We ran ωB97X-D3(BJ) on the gas-phase protolysis Pt(CH3O)(CH3)2Cp + CH3OH → Pt(CH3O)2(CH3)Cp + CH4 and found that its reacting Pt-C bond length in reactant 1 is 2.05 angstrom, its first-reactant Mayer bond order for the Pt–C bond that undergoes reaction is 0.94, its Hirshfeld partial charge on the Pt atom of the first reactant is 0.54 e, its r(H-O) for the reacting bond of reactant 2 is 0.96 angstrom and its Mayer bond index for the H-O bond that reacts in the second reactant is 0.98.
We ran ωB97X-D3(BJ) on the transition state of the gas-phase protolysis Pt(CH2CHCH2)2 + HI → Pt(CH2CHCH2)I + CH3CHCH2 (singlet path, step 2 of 2) and found that its r_Pt–C (bond cleaved in the reaction) is 2.13 angstrom, its Pt–C Mayer BO (bond cleaved in the reaction) is 0.85, its r_H–I (bond cleaved in the reaction) is 3.18 angstrom, its H–I Mayer BO (bond cleaved in the reaction) is 0.00, its distance between the Pt and I atoms that become bonded in the reaction is 2.61 angstrom and its Mayer bond order of the Pt–I bond formed in the reaction is 0.75.
When the gas-phase ligand exchange Pt(CH3)3Cp + Si2H6 → PtH(CH3)2Cp + CH3SiH2SiH3 is calculated with ωB97X-D3(BJ), the reacting Pt-C bond length in reactant 1 is 2.05 angstrom, the first-reactant Mayer bond order for the Pt–C bond that undergoes reaction is 0.94, the Hirshfeld partial charge on the Pt atom of the first reactant is 0.49 e, the r(Si-H) for the reacting bond of reactant 2 is 1.49 angstrom, the Mayer bond index for the Si-H bond that reacts in the second reactant is 0.95 and the second reactant's Hirshfeld charge on the reaction-site silicon atom is 0.2 e.
We ran ωB97X-D3(BJ) on the gas-phase silylation reaction Pt(CH3)2(cod) + SiHCl3 ⟶ Pt(SiCl3)(CH3)(cod) + CH4 (cod: 1,5-cyclooctadiene) and found that its reacting Pt-C bond length in reactant 1 is 2.06 angstrom, its first-reactant Mayer bond order for the Pt–C bond that undergoes reaction is 0.93, its Hirshfeld partial charge on the Pt atom of the first reactant is 0.36 e, its r(H-Si) for the reacting bond of reactant 2 is 1.47 angstrom and its Mayer bond index for the H-Si bond that reacts in the second reactant is 0.94.